First-principles data

- YAl3N4 in Cm, Sr on Y's site, an ordered alloy: r2SCAN with HSE06 band edges + a polaron self-interaction correction (remark: such peaks were too low in GaN; this method missed its lab check on levels) vertical emission energy for radiative electron capture by the 0 state 1.83 eV
- Si2CN4 in Aea2, #41, Si-site Sr: r2SCAN with HSE06 band edges + a polaron self-interaction correction (remark: such peaks were too low in GaN) vertical emission energy for radiative electron capture by the -1 state 2.36 eV